Calculated properties

cubic Al3Sc (space group #221), migration of the F interstitial, p(HF) = p(H2) = 1 bar, assuming a dilute solution and no compound formation | RPBE + harmonic transition-state theory on rescaled r²SCAN geometries and vibrations (remark: not checked against measurements) | common logarithm of the permeability coefficient in atoms per metre per second at 100 °C -2.5 | common logarithm of the permeability coefficient in atoms per metre per second at 400 °C 6.8 | common logarithm of the permeability coefficient in atoms per metre per second at 800 °C 11.1
single P-for-Ti substitution 1.8 Å under the terminating Si plane of C54 TiSi2(111), lattice constants ordered a < b < c, phosphorus displaced from the site upon relaxation | BEEF-vdW on rescaled rev-vdW-DF2 geometries (remark: the same calculation in rev-vdW-DF2 missed its lab check on pure metals; the clean surface is partly reconstructed; metastable, as the impurity lies lower away from the site) | substitution energy of P for Ti (P referenced to gas-phase PH3 minus 3/2 H2, Ti to solid Ti) 3.11 eV | energy change on moving the impurity to this site from an equivalent site 4.7 Å below the surface -0.76 eV
diamond cubic Si, Na_i-Pt_Si, M_tot = 1 μ_B at q = 0, M_tot = 0 μ_B at q = -1 | r2SCAN (remark: the spin is unsure; this method missed its lab check) | (0/−) acceptor level above the valence band 0.70 eV | (0/−) acceptor level below the conduction band 0.07 eV
In-Ga-Zn oxide (amorphous, 5:1:3 metal atomic ratio), O atom (bonded to 2 In and 2 Zn; 3.95 Å from the defect) at interstitial H (charge -1; as a hydroxyl; nearest metals Ga at 2.4 Å, Ga at 2.5 Å, In at 2.6 Å, Zn at 3.0 Å and In at 3.1 Å) | r2SCAN (remark: such values missed their lab check; a learned potential made the glass; it may ionize in a larger cell; metals trap two of the electrons, and in HSE06 such forms are almost never as stable as charge +1; includes a lasting rearrangement of the glass) | ¹⁷O quadrupole coupling constant (C_Q) -2.47 MHz | EFG asymmetry parameter η 0.59